First-principles data

At the HSE06 hybrid DFT level, the Hf–Zn complex (HfGa–ZnGa) in monoclinic gallium(III) oxide (charge +1, spin 1/2, on the Ga site with 4 O at a mean 1.84 Å and the Ga site with 6 O at a mean 2.00 Å, about C1 symmetry, nucleus: Ga with 4 O at 1.81 to 1.90 Å, 1.9 Å from the atom with the most spin) (remark: the isotropic part lacks core polarization) shows a smallest-magnitude principal value of the ⁶⁹Ga hyperfine tensor of -61.6 MHz, a gallium-69 hyperfine parameter along the principal axis of second-strongest coupling of -63.2 MHz and a ⁶⁹Ga principal hyperfine coupling constant (largest in magnitude) of -65.2 MHz. At the HSE06 hybrid DFT level, the Mg–Mn complex (MgGa–MnGa) in α-gallium(III) nitride (charge -1, spin 2, about Cs symmetry, nucleus: Ga with 4 N at 1.92 to 1.95 Å, 3.21 Å from the atom with the most spin, mean of 2 alike) (remark: the isotropic part lacks core polarization) shows a smallest-magnitude principal value of the ⁶⁹Ga hyperfine tensor of 11.6 MHz, a gallium-69 hyperfine parameter along the principal axis of second-strongest coupling of 12.6 MHz and a ⁶⁹Ga principal hyperfine coupling constant (largest in magnitude) of 14.8 MHz.